Calculated properties

At the r2SCAN+D3(BJ)-ATM level, Cu at the Si position in orthorhombic SiSe$_2$ (1 in 12) shows a net μ$_{spin}$ per cell of 1 Bohr magnetons and a maximum spin magnetic moment on a single atom of 0.182 Bohr magnetons.

According to DFT-r2SCAN, Ca at the K position in K$_2$Na$_3$AuO$_4$ (potassium sodium gold oxide) in C2/m (1 in 6) has a net μ$_{spin}$ per cell of 1 Bohr magnetons and a maximum spin magnetic moment on a single atom of 0.205 Bohr magnetons.

At the DFT-PBEsol level, a neutral Hg-on-S antisite (next to 3 Cd and 1 Hg) in Cd7HgS2Se6 in P3m1 (32-atom cell) shows a net μ$_{spin}$ per cell of 0.089 Bohr magnetons and a maximum spin magnetic moment on a single atom of 0.009 Bohr magnetons.

At the TASK level, Ca substituting for Ga in wolframite-type GaTaO4 in P2/c (1 in 4) shows a net μ$_{spin}$ per cell of 1 Bohr magnetons and a maximum spin magnetic moment on a single atom of 0.168 Bohr magnetons.